Calculated properties

- a-In-Ga-O (cation ratio In:Ga = 1:1), Ga atom (bonded to 4 O; 3.25 Å from the defect) at interstitial H (charge -1; as a hydroxyl; nearest metals In at 2.4 Å, Ga at 2.4 Å, Ga at 2.5 Å, Ga at 2.8 Å and Ga at 3.1 Å): DFT-r2SCAN (remark: such values missed their lab check; a learned potential made the glass; it may ionize in a larger cell; metals trap two of the electrons, and in HSE06 such forms are almost never as stable as charge +1) nuclear quadrupole coupling constant C_Q of ⁷¹Ga 18.3 MHz, EFG asymmetry parameter η 0.78
- α-Al₂O₃(0001), hydroxylated with 5.1 nm⁻² terminal OH and 5.1 nm⁻² bridging OH, reaction O-H* + SiH(NMe2)3 → O-SiH(NMe2)2* + HNMe2 (first ligand exchange), 1.37 nm² supercell: HSE06-D3(BJ)//r2SCAN+rVV10 (remark: not checked against measurements) adsorption energy before reaction (negative if bound) -1.09 eV, overall reaction energy, from separated reactants to separated products -1.23 eV, reaction energy at the most stable site found, from separated reactants to separated products -1.34 eV, energy of the adsorbed products relative to the separated reactants, before desorption -1.62 eV, energy needed to release the adsorbed product into the gas phase 0.39 eV
- a-In-Zn-O (cation ratio In:Zn = 1:1), Zn atom (bonded to 4 O at 1.92 to 2.11 Å), defect-free, melt-quenched sample 7: LAK on r2SCAN geometries (remark: such values missed their lab check; a learned potential made the glass) ⁶⁷Zn quadrupole coupling constant (C_Q) 25.0 MHz
- SiO2 on the polar faces of 4H-SiC (model 4), regular C-C bond with added NH (charge +1; spin moment 1 μB; 0.1 Å into the 4H-SiC from the interface at the Si face (0001) of 4H-SiC; nearest its centre are C at 0.8 Å, N at 0.9 Å and H at 1.3 Å) in a stack: PBEsol on HSE06 geometries (remark: atoms' shifts narrowly missed their lab check; one small model of the interface; a bond of the stack has broken; the named bond stays whole, and another breaks) defect-induced initial-state Si 2p core-level shift for one atom 3.8 Å from the defect center 0.54 eV, defect-induced initial-state Si 2p core-level shift for one atom 4.2 Å from the defect center 0.53 eV
- atomic H adsorbed on Al/Sc-terminated Al3Sc(111) precovered with 2.5 (MeCp) per nm², supercell area of 2.03 nm²: optB88-vdW//rev-vdW-DF2 (remark: the same calculation in rev-vdW-DF2 missed its lab check on clean surfaces; the surface itself rearranges; may include a further rebuilding of the surface; the clean surface's cell may differ in width) ΔΔE_ads vs. clean surface (positive = weaker binding) 0.09 eV
- PtAl2 (space group Fm-3m): PBEsol on rescaled r2SCAN geometries (remark: not checked against measurements) bulk ballistic conductance per unit area along [011] at 300 K 0.890 ×10¹⁵ S/m²
- AlSb (space group F4̄3m), Te_Sb substitutional defect at a 90° Shockley partial with Sb core, Burgers vector 1/6⟨112⟩, line along ⟨110⟩, glide plane (111), core structure: glide set, with the double-period reconstruction, one defect per 17.5 Å of line: DFT-r2SCAN (remark: not checked against measurements; includes the potential of a charged line, which depends on the cell) ε(-1/-2) − E_VBM,bulk at the core 0.59 eV
- monoclinic-phase HfO₂(010) capacitor with Mo(110) electrodes and 5.6 excess O atoms per nm², O atom (bonded to 1 Mo at 2.01 Å and 2 Hf at 2.03 to 2.05 Å; 2.9 Å from the defect's centre; 1.9 Å into the monoclinic HfO2(010) from the electrode's outer plane) at N on O's site (1.7 Å into the monoclinic HfO2(010) from the electrode's outer plane) in a stack: PBEsol ΔSCF on r2SCAN geometries (remark: atoms' shifts narrowly missed their lab check; one small model of the interface) defect-induced shift in the O 1s binding energy of the same atom -0.09 eV, O 1s core-level shift in the initial-state approximation, with respect to the same atom in the absence of the defect -0.07 eV, contribution of final-state screening to the oxygen 1s XPS shift compared with the same atom without the defect -0.02 eV